Calculated properties

Calculations on a neutral titanium-on-platinum antisite (site 4 of 4) in TiPt<sub>4</sub>Se<sub>8</sub>Te<sub>2</sub> (P3m1, no. 156) (45-atom cell) with PBEsol yield a mean density of states in a window of roughly ±0.4 eV centred on E<sub>F</sub> of 0.466 states/eV per atom, a net spin magnetic moment per cell of 0.000 Bohr magnetons and a maximum site-projected spin moment of 0.000 Bohr magnetons.

With SevenNet-0 (machine-learned potential), we obtain for ScInGaAlO<sub>6</sub> (R3, no. 146) a bulk elastic modulus of 145 GPa.

With r²SCAN, we obtain for a 2D form of FeGeOSe (Pca2<sub>1</sub>, no. 29) (1 layer) (remark: not the ground state) a maximum site-projected spin moment of 3.395 Bohr magnetons.

Calculations on a neutral vacant iron site (next to 6 Co and 6 Fe) in Fe<sub>2</sub>Co<sub>2</sub>Pt (R3m, no. 160) (35-atom cell, from the pure elements) with PET-OMat-S (machine-learned potential) yield a ΔE<sub>f</sub> of 1.8 eV.

Calculations on the (10-10) surface of InAl2P2As (P63mc) (10.4 Å film) with PBEsol yield an ionisation energy of 4.9 eV.

With PET-MAD-S 1.6 (machine-learned potential), we obtain for Sc<sub>8</sub>Ag<sub>3</sub>AuHg<sub>2</sub>Al<sub>2</sub> (Cm, no. 8) an average volume per atom of 20 Å³/atom.

With HSE06, we obtain for Sc substituting for Ta (site 2 of 2) in TaIr (Pmma) (1 in 12) a mean density of states in a window of roughly ±0.4 eV centred on E<sub>F</sub> of 0.508 states/eV per atom.

Calculations on NaMg<sub>7</sub>C<sub>12</sub> (P-1, no. 2) (far pair) with r²SCAN yield a minimum distance between the two sodium atoms of 4.899 Å.

With rev-vdW-DF2, we obtain for CoAu<sub>3</sub>Al<sub>6</sub> (P3m1, no. 156) a mean density of states in a window of roughly ±0.4 eV centred on E<sub>F</sub> of 0.252 states/eV per atom.

With PBEsol, we obtain for nitrogen substituting for oxygen (site 4 of 4) in TiSi<sub>3</sub>O<sub>8</sub> (P2/m, no. 10) (12.5% N) a net spin magnetic moment per cell of 1 Bohr magnetons and a maximum site-projected spin moment of 0.559 Bohr magnetons.

With r²SCAN, we obtain for silver substituting for bismuth in Ga<sub>2</sub>SnBi<sub>2</sub> (I4/mmm, no. 139) (1 in 10) (remark: doubtful: it includes the strain energy of another functional's geometry) a substitution energy of 0.1 eV.

With r²SCAN, we obtain for Ta<sub>2</sub>Rh (I4/mcm, no. 140) an E<sub>form</sub> of -0.3 eV per atom.

With r²SCAN, we obtain for a (100) film of Co2N (about 8 Å thick) a mean density of states in a window of roughly ±0.2 eV centred on E<sub>F</sub> of 0.911 states/eV per atom.

Calculations on the (001) surface of WNi8 (I4/mmm) (5.3 Å film) with WC (remark: doubtful: it includes the strain energy of another functional's geometry) yield a surface energy σ of 3.3 J m⁻².

Calculations on vanadium substituting for chromium in RbGaCr<sub>2</sub>O<sub>8</sub> (C2/m, no. 12) (1 in 6) with r²SCAN+rVV10 yield a net spin magnetic moment per cell of 1 Bohr magnetons and a maximum site-projected spin moment of 0.397 Bohr magnetons.

With PET-OMAD-S (machine-learned potential), we obtain for HfCuGe<sub>2</sub> (P4/nmm, no. 129) an average volume per atom of 16 Å³/atom.

With HISS, we obtain for erbium substituting for indium (site 2 of 2) in ordered In<sub>0.4</sub>Al<sub>0.6</sub>N (R3m, no. 160) (1 in 6) a net spin magnetic moment per cell of 3 Bohr magnetons and a maximum site-projected spin moment of 2.962 Bohr magnetons.

Calculations on a neutral Ni-on-Hf antisite in Hf3Zr3NiSb2 (P31m) (27-atom cell) with MS-B86bl yield a mean density of states in a window of roughly ±0.4 eV centred on E<sub>F</sub> of 0.701 states/eV per atom.

Calculations on ZrNb<sub>2</sub>Mo<sub>2</sub> (001) (Cmcm, no. 63) (7.0 Å film) with PBEsol yield an electron work function of 4.7 eV.

Calculations on Mg<sub>4</sub>Ag<sub>3</sub>Sn (11-20) (R-3m, no. 166) (4.7 Å film) with r²SCAN yield an electron work function of 4.0 eV.

Calculations on La<sub>2</sub>Cu<sub>2</sub>SO<sub>3</sub> (R-3m, no. 166) with PBEsol yield an E<sub>form</sub> of -1.8 eV per atom.

Calculations on Hf2ZrNbN4 (I-4m2) with HSE06 yield a mean density of states in a window of roughly ±0.2 eV centred on E<sub>F</sub> of 0.315 states/eV per atom.

Calculations on ZrTi<sub>2</sub>Ni<sub>9</sub> (0001) (R-3m, no. 166) (18.7 Å film) with HSE12s yield an electron work function of 4.7 eV.

With r²SCAN, we obtain for the (11-20) surface of In3Ga2PSb4 (R3m) (4.4 Å film) a surface energy σ of 0.3 J m⁻².

Calculations on a neutral vacant nitrogen site in Hf<sub>4</sub>InGeN<sub>2</sub> (P-6m2, no. 187) (32-atom cell) with PBEsol yield a mean density of states in a window of roughly ±0.4 eV centred on E<sub>F</sub> of 0.443 states/eV per atom.

Calculations on Rh substituting for Ni in Rb3NiO2 (P42/mnm) (1 in 4) with HSE06 yield a lattice constant a of 6.331 Å, a lattice parameter c of 7.452 Å, an average nearest-neighbor distance at the 2-coordinate dopant site of 1.866 Å and a relative change in volume per atom of 1.808 %.

With r²SCAN, we obtain for Fe5Pt4 (I4/mmm) a magnetization M of 1.8 μ_B/atom.

Calculations on RuPdGaAl (F-43m) with vdW-DF2 yield an E<sub>form</sub> of -0.5 eV per atom.

Calculations on hafnium substituting for niobium in cubic niobium-tin (1 in 24) with OFR2 yield a mean density of states in a window of roughly ±0.4 eV centred on E<sub>F</sub> of 1.155 states/eV per atom.

With HISS, we obtain for D022 TaPd<sub>3</sub> (I4/mmm, no. 139) a mean density of states in a window of roughly ±0.4 eV centred on E<sub>F</sub> of 0.257 states/eV per atom.

Calculations on Pd<sub>2</sub>Te<sub>3</sub> (R-3, no. 148) with HSE06 yield a calculated bandgap of 0.0 eV.

With r²SCAN+rVV10, we obtain for a neutral Tl-on-Si antisite in Tl2MnSiSe4 (I-42m) (32-atom cell) (remark: not the ground state) a net spin magnetic moment per cell of 19 Bohr magnetons and a maximum site-projected spin moment of 4.373 Bohr magnetons.